Calculated properties

crystal & symmetry & theory & remark & ΔH$_f$ [eV/atom] \\
\hline
TiZr$_2$Si$_2$ & P4/mbm & SCAN & doubtful: it includes the strain energy of another functional's geometry & -0.88 \\
Ga$_3$N$_2$Sb & Cm & r2SCAN+SOC & doubtful: it includes the strain energy of another functional's geometry & -0.15 \\
Sc$_2$C$_3$N$_6$ & R$\bar{3}$c & HSE06 hybrid DFT & - & -0.81 \\
HfNi$_2$As$_2$ & P$\bar{3}$m1 & DFT-LDA & - & -0.64 \\
Fe2CoNi3 & P2/m & DFT-LDA & - & -0.03 \\
Pb2Sn2SeTe3 & R3m & DFT (PBEsol) & - & -0.37 \\
Hf3Ru2Ir & P4/mmm & optB88-vdW & doubtful: it includes the strain energy of another functional's geometry & -0.86 \\
TiNbSn$_2$As$_2$ & P4mm & DFT-LDA & - & -0.27 \\
CaAuP & P6$_3$/mmc & DFT-LDA & - & -0.97 \\
V$_2$GeO & R3m & DFT-LDA & - & -1.14 \\
defect chalcopyrite HgAl$_2$Se$_4$ & I$\bar{4}$ & DFT (PBEsol) & - & -0.67 \\
V$_6$Ge$_2$P & P$\bar{6}$2m & vdW-DF-cx & doubtful: it includes the strain energy of another functional's geometry & -0.50 \\